DFT results

crystal & case & theory & remark & ΔE vs. wurtzite (B4) [meV per formula unit] \\
\hline
zinc blende AlN with Fe on 8.33% of the cation sites & stress-free, one quasi-random Al44Fe4N48 cell & DFT (PBEsol) & not checked against measurements & 39.0 \\
AlN, layered hexagonal, buckling suppressed by constraint, cation-site dopants Ga (16.7%) and La (16.7%) & zero pressure, one Al32Ga8La8N48 SQS & DFT (PBEsol) & not checked against measurements & 292.9 \\
aluminum-doped, cation-deficient ZnO, hexagonal BN-like polymorph with planarity enforced, 8.33% dopant and 4.17% compensating vacancies on cation sites & zero pressure, one Zn42Al4O48 SQS & HSE06 on r²SCAN+rVV10 geometries & not checked against measurements & 103.7 \\
rock-salt Al0.75Sc0.25N co-doped with 4.17 at.% Mg and 4.17 at.% Hf (cation basis) & zero pressure, one Al32Sc12Hf2Mg2N48 SQS & r²SCAN+rVV10 & this method missed its lab check & 118.8 \\
layered hexagonal (held flat) AlN with Y on 25% of the cation sites, with the dopants confined to every second basal plane & stress-free, Al36Y12N48 cell & r2SCAN meta-GGA & not checked against measurements & 206.3 \\
GaN, layered hexagonal, buckling suppressed by constraint, cation-site dopants Li (12.5%) and Hf (25%) & zero pressure, one Ga30Hf12Li6N48 SQS & HSE06 on r²SCAN+rVV10 geometries & not checked against measurements & 147.5 \\
layered hexagonal (held flat) AlN with Ca on 25% of the cation sites and Sn on 25% of the cation sites & stress-free, one quasi-random Al24Ca12Sn12N48 cell & HSE06 on r²SCAN+rVV10 geometries & not checked against measurements & 213.7 \\
layered hexagonal (held flat) AlN with Li on 12.5% of the cation sites and Si on 25% of the cation sites & stress-free, one quasi-random Al30Si12Li6N48 cell & DFT-LDA & not checked against measurements & 182.0 \\
rock-salt AlN co-doped with 16.7 at.% Be and 16.7 at.% Ti (cation basis) & zero pressure, one Al32Be8Ti8N48 SQS & r²SCAN+rVV10 & this method missed its lab check & 222.8 \\
ZB AlN containing 8.33% strontium and 8.33% zirconium (cation basis) & zero pressure, one Al40Sr4Zr4N48 SQS & r2SCAN meta-GGA & not checked against measurements & 51.5 \\
layered hexagonal (held flat) Al0.67Sc0.33N with C on 2.08% of the anion sites and O on 2.08% of the anion sites & zero pressure, one Al32Sc16CN46O SQS & DFT (PBEsol) & not checked against measurements & 46.4 \\
AlN, layered hexagonal, buckling suppressed by constraint, cation-site dopants Mg (12.5%) and W (4.17%) & zero pressure, one Al40Mg6W2N48 SQS & r²SCAN+rVV10 & not checked against measurements & 128.7 \\
zinc blende GaN with Li on 12.5% of the cation sites and Zr on 25% of the cation sites & stress-free, one quasi-random Ga30Zr12Li6N48 cell & r2SCAN meta-GGA & not checked against measurements & 97.4 \\
ZB ZnO containing 8.33% sodium and 8.33% aluminum (cation basis) & zero pressure, one Zn40Na4Al4O48 SQS & DFT-LDA & not checked against measurements & -3.3 \\
zinc blende ZnO with Na on 4.17% of the cation sites and B on 4.17% of the cation sites & stress-free, one quasi-random Zn44Na2B2O48 cell & DFT (PBEsol) & not checked against measurements & 20.0 \\
zinc blende Al0.75Sc0.25N with Mg on 8.33% of the cation sites and Zr on 8.33% of the cation sites & stress-free, one quasi-random Al28Sc12Zr4Mg4N48 cell & r2SCAN meta-GGA & not checked against measurements & 119.2 \\
rock-salt AlN co-doped with 4.17 at.% Li and 8.33 at.% Hf (cation basis) & zero pressure, one Al42Hf4Li2N48 SQS & r2SCAN meta-GGA & the same calculation in r2SCAN+rVV10 missed its lab check & 275.7 \\
Al0.75Sc0.25N, layered hexagonal, buckling suppressed by constraint, cation-site dopants Zn (8.33%) and Ti (8.33%) & zero pressure, one Al28Sc12Ti4Zn4N48 SQS & HSE06 on r²SCAN+rVV10 geometries & not checked against measurements & 73.6 \\
ZB ZnO containing 8.33% sodium and 8.33% gallium (cation basis) & zero pressure, one Zn40Na4Ga4O48 SQS & HSE06 on r²SCAN+rVV10 geometries & not checked against measurements & 7.0 \\
ZB GaN containing 16.7% lithium and 16.7% tantalum (cation basis) & zero pressure, one Ga32Li8Ta8N48 SQS & r²SCAN+rVV10 & not checked against measurements & -24.4 \\
ZB ZnO containing 16.7% sodium and 16.7% yttrium (cation basis) & zero pressure, one Zn32Na8Y8O48 SQS & r2SCAN meta-GGA & not checked against measurements & 31.2 \\
hexagonal Al0.67Sc0.33N (layered, basal planes fixed flat) with site occupancies of 8.33% Ti (cation) and 8.33% C (anion) & zero pressure, one Al28Sc16Ti4C4N44 SQS & r²SCAN+rVV10 & not checked against measurements & 59.9 \\
manganese-doped zinc blende ZnO, 16.7 at.% on the cation sublattice & zero pressure, one Zn40Mn8O48 SQS & HSE06 on r²SCAN+rVV10 geometries & not checked against measurements; a structure has almost no gap, so the k-mesh may be too coarse; an electronic state is unsure & 23.6 \\
GaN, layered hexagonal, buckling suppressed by constraint, cation-site dopants Be (16.7%) and Ti (16.7%) & zero pressure, one Ga32Be8Ti8N48 SQS & DFT (PBEsol) & not checked against measurements & 290.3 \\
rock-salt ZnO with 8.33% In substitution and 4.17% compensating cation vacancies (both per cation site) & zero pressure, one Zn42In4O48 SQS & r2SCAN meta-GGA & the same calculation in r2SCAN+rVV10 missed its lab check & 127.1 \\
zinc blende Al0.67Sc0.33N with Mg on 4.17% of the cation sites and Hf on 4.17% of the cation sites & stress-free, one quasi-random Al28Sc16Hf2Mg2N48 cell & HSE06 on r²SCAN+rVV10 geometries & not checked against measurements & 125.0 \\
ZB GaN containing 4.17% beryllium and 4.17% germanium (cation basis) & zero pressure, one Ga44Be2Ge2N48 SQS & r2SCAN meta-GGA & not checked against measurements & 19.1 \\
Al0.75Sc0.25N, layered hexagonal, buckling suppressed by constraint, cation-site dopants Zn (8.33%) and Hf (8.33%) & zero pressure, one Al28Sc12Hf4Zn4N48 SQS & DFT (PBEsol) & not checked against measurements & 44.9 \\
yttrium-doped bulk AlN in the graphite-like hexagonal phase (sheets held planar, 8.33% doping on a cation basis, dopants filling neighboring sheets one by one) & Al44Y4N48 cell at its equilibrium lattice parameters & DFT (PBEsol) & not checked against measurements & 183.4 \\
cerium-doped, cation-deficient ZnO, hexagonal BN-like polymorph with planarity enforced, 2.08% dopant and 2.08% compensating vacancies on cation sites & zero pressure, one Zn46CeO48 SQS & HSE06 on r²SCAN+rVV10 geometries & not checked against measurements & 134.5 \\
AlN, layered hexagonal, buckling suppressed by constraint, cation-site dopants Ca (12.5%) and Sn (12.5%) & zero pressure, one Al36Ca6Sn6N48 SQS & DFT (PBEsol) & not checked against measurements & 202.7 \\
strontium-doped zinc blende Zn0.67Mg0.33O, 4.17 at.% on the cation sublattice & zero pressure, one Zn30Mg16Sr2O48 SQS & HSE06 on r²SCAN+rVV10 geometries & not checked against measurements & 33.4 \\